First-principles data

(101)-oriented alpha-cristobalite SiO2 with 4.9 Q3 Si-OH surface sites per nm², band of the symmetric Si-Cl stretch of Cl bonded to Si (one mode per cell) at the reacting site after the step O-H* + Si(nPr)Cl3 → O-SiCl3* + C3H8, lateral cell size 1.6 nm²; DFT-PBEsol (remark: the product may have lower forms); mean length of the stretching bonds: 2.031 Å